Computed values

| Crystal | Space group | System | Functional | Remark | Result |
|---|---|---|---|---|---|
| Ba2CuP2O8 | - | thin (001)-oriented layer, thickness ~13 Å, Se replacing the outermost O atoms | r2SCAN | - | largest spin moment on one atom 0.495 μB |
| Sr2FeNbO6 | P21/c, monoclinic | - | r2SCAN+rVV10 | not the ground state | largest spin moment on one atom 4.064 μB |
| Cs2HfF4Cl2 | C2/m, monoclinic | neutral F monovacancy, 36-atom supercell | HSEsol | doubtful: differences from other cells or methods may come from unequal k-meshes, smearings or other settings | largest spin moment on one atom 0.225 μB |
| CrGaSe3 | Cmc21, orthorhombic | free-standing 2D crystal, 2L | rVV10 | - | largest spin moment on one atom 2.933 μB |
| CoB2O4 | C2/c, monoclinic | - | PBEsol+SOC | not the ground state | largest spin moment on one atom 2.600 μB; largest orbital moment on one atom, in size 0.141 μB |
| LiH3O2 | C2/m, monoclinic | neutral H monovacancy (site 2 of 2), 48-atom supercell | rVV10 | doubtful: two programs disagree under rVV10 | largest spin moment on one atom 0.269 μB |
| Cs2UI2Br4 | I4/mmm, tetragonal | - | PBEsol | - | largest spin moment on one atom 1.937 μB; energy of mixing from Cs2UBr6 and Cs2UI6 in the Fm-3m structure 1.934 meV/atom |
| MnZnF4 | P21/c | (010) surface, 9.6 Å film | PBEsol | not the ground state | largest spin moment on one atom 4.050 μB |
| SrFeO2Cl | C2/m | (110) surface, 10.8 Å film | HSE06 | not the ground state | largest spin moment on one atom 4.028 μB |
| Lu2Si2O7 | C2/m | Re substituting for Si, 1 in 6 | PBEsol | doubtful: two programs disagree under PBEsol | largest spin moment on one atom 0.479 μB |
| rhombohedral DyOF(0001) surface | - | 6.3-Å-thick slab | r2SCAN | - | largest spin moment on one atom 4.835 μB |
| La3NdS4F4 | I4mm, tetragonal | - | HSE06 | - | largest spin moment on one atom 2.845 μB |